{"formula": "Ca3SnSe4 (calcium tin selenide)", "sg": "Pm-3m", "xc": "r2SCAN", "volume [Å³ per atom]": 26.5}
{"formula": "Sc3TlB (scandium thallium boride)", "sg": "Pm-3m", "case": "neutral Sc vacancy, 35-atom cell, from the pure elements", "xc": "r2SCAN", "defect formation enthalpy ΔHf [eV]": 3.90}
{"formula": "RuAgF6 (ruthenium silver fluoride)", "sg": "P-31c", "xc": "PBEsol", "C13 [GPa]": 9.47, "C33 [GPa]": 26.84, "C44 [GPa]": 11.01, "largest atomic spin magnetic moment [μB]": 1.664, "Poisson's ratio (Hill)": 0.254}
{"formula": "TaMoS4 (tantalum molybdenum sulfide)", "sg": "P1", "case": "neutral Ta vacancy, 36-atom cell, from the pure elements", "xc": "MACE-MPA-0 (machine-learned potential)", "remark": "doubtful: it includes the strain energy of another functional's geometry", "defect formation enthalpy ΔHf [eV]": 5.74}